Calculated properties

At the hybrid DFT (HSE06) level, PSI (space group P212121) shows a calculated band gap of 2.92 eV.
According to r²SCAN+rVV10, Rb3CrNp3Se8 (space group R-3m) has a calculated band gap of 0.00 eV.
According to hybrid DFT (HSE06), CeZnAsN (space group R-3m) has a calculated band gap of 0.84 eV.
According to DFT (r2SCAN), Ti4In2C (space group I41/amd) has a calculated band gap of 0.00 eV.
According to r²SCAN+rVV10, C11H17NO (space group C2) has a calculated band gap of 4.00 eV.
According to hybrid DFT (HSE06), MgZnPdO4 (space group Imma) has a calculated band gap of 2.40 eV.
At the hybrid DFT (HSE06) level, K2CaCd2O4 (space group C2/m) shows a calculated band gap of 2.59 eV.
According to hybrid DFT (HSE06), K2HgF4 (space group Fdd2) has a calculated band gap of 4.36 eV.
According to hybrid DFT (HSE06), Mn2Cr3O12 (space group P21/c) has a calculated band gap of 2.38 eV.
At the hybrid DFT (HSE06) level, GeIrTe (space group P21) shows a calculated band gap of 0.99 eV.
At the hybrid DFT (HSE06) level, LaZrSe3 (space group Cmcm) shows a calculated band gap of 0.00 eV.
At the hybrid DFT (HSE06) level, UO2(H2AsO4)2·H2O (space group C2/c) shows a calculated band gap of 4.82 eV.